According to DFT-LDA, ordered Ta$_{2}$Mo$_{0.5}$W$_{0.5}$CN$_{2}$ in Cm (remark: doubtful: it includes the strain energy of another functional's geometry) has a ΔH$_{mix}$ relative to Ta$_{2}$WCN$_{2}$ (Amm2) and Ta$_{2}$MoCN$_{2}$ (Amm2) of -0.351 meV atom⁻¹.